Within scalar-relativistic PBE0, a free pair of neutral bromine and strontium atoms (ΔE = E_pair − ΣE_atom, lowest electronic state identified) (remark: not checked against measurements) is found to have a two-body interaction energy at 1.3 Å separation of 58.99 eV, a two-body interaction energy at 1.4 Å separation of 40.93 eV, a two-body interaction energy at 1.5 Å separation of 28.35 eV, a two-body interaction energy at 1.6 Å separation of 18.93 eV, a two-body interaction energy at 1.8 Å separation of 7.252 eV and a two-body interaction energy at 2 Å separation of 1.166 eV.

Within scalar-relativistic LDA, a free pair of neutral chromium and indium atoms (ΔE = E_pair − ΣE_atom, lowest electronic state identified) (remark: not checked against measurements) is found to have a two-body interaction energy at 0.6 Å separation of 1038.3 eV, a two-body interaction energy at 0.7 Å separation of 585.6 eV, a two-body interaction energy at 0.8 Å separation of 352.3 eV, a two-body interaction energy at 0.9 Å separation of 223.6 eV, a two-body interaction energy at 1 Å separation of 147.0 eV and a two-body interaction energy at 1.1 Å separation of 97.90 eV.

Within scalar-relativistic CCSD(T), a free pair of neutral krypton and xenon atoms (ΔE = E_pair − ΣE_atom, lowest electronic state identified) (remark: the same calculation in r2SCAN missed its lab check on noble gases' repulsion below 80 eV) is found to have a two-body interaction energy at 1.8 Å separation of 21.51 eV, a two-body interaction energy at 2 Å separation of 12.48 eV, a two-body interaction energy at 2.2 Å separation of 7.116 eV, a two-body interaction energy at 2.4 Å separation of 3.982 eV, a two-body interaction energy at 2.6 Å separation of 2.179 eV and a two-body interaction energy at 2.8 Å separation of 1.162 eV.

a free pair of neutral carbon and ruthenium atoms (ΔE = E_pair − ΣE_atom, lowest electronic state identified) was studied in scalar-relativistic Hartree-Fock (remark: not checked against measurements), where its two-body interaction energy at 1 Å separation equals 29.22 eV, its two-body interaction energy at 1.1 Å separation equals 14.85 eV, its two-body interaction energy at 1.2 Å separation equals 6.695 eV, its two-body interaction energy at 1.3 Å separation equals 2.248 eV and its two-body interaction energy at 1.4 Å separation equals 0.006 eV.

Within scalar-relativistic ωB97M-V, an isolated pair of neutral Ti and Lu atoms (lowest electronic state found, relative to the separate atoms) (remark: not checked against measurements) is found to have a two-body interaction energy at 0.7 Å separation of 611.3 eV, a two-body interaction energy at 0.8 Å separation of 356.1 eV, a two-body interaction energy at 0.9 Å separation of 211.6 eV, a two-body interaction energy at 1 Å separation of 129.5 eV, a two-body interaction energy at 1.1 Å separation of 81.26 eV and a two-body interaction energy at 1.2 Å separation of 51.95 eV.

a free pair of neutral argon and germanium atoms (ΔE = E_pair − ΣE_atom, lowest electronic state identified) was studied in scalar-relativistic PBE0 (remark: not checked against measurements), where its two-body interaction energy at 1.1 Å separation equals 67.44 eV, its two-body interaction energy at 1.2 Å separation equals 45.23 eV, its two-body interaction energy at 1.3 Å separation equals 30.24 eV, its two-body interaction energy at 1.4 Å separation equals 20.23 eV, its two-body interaction energy at 1.5 Å separation equals 13.57 eV and its two-body interaction energy at 1.6 Å separation equals 9.136 eV.

a free pair of neutral chlorine and cobalt atoms (ΔE = E_pair − ΣE_atom, lowest electronic state identified) was studied in scalar-relativistic CCSD(T) (remark: not checked against measurements), where its two-body interaction energy at 0.2 Å separation equals 8743.9 eV, its two-body interaction energy at 0.25 Å separation equals 5469.9 eV, its two-body interaction energy at 0.3 Å separation equals 3573.3 eV, its two-body interaction energy at 0.35 Å separation equals 2401.5 eV, its two-body interaction energy at 0.4 Å separation equals 1662.4 eV and its two-body interaction energy at 0.45 Å separation equals 1191.1 eV.

a free pair of neutral titanium and antimony atoms (ΔE = E_pair − ΣE_atom, lowest electronic state identified) was studied in scalar-relativistic r2SCAN (remark: not checked against measurements), where its two-body interaction energy at 0.6 Å separation equals 1050.1 eV, its two-body interaction energy at 0.7 Å separation equals 610.1 eV, its two-body interaction energy at 0.8 Å separation equals 379.4 eV and its two-body interaction energy at 0.9 Å separation equals 248.8 eV.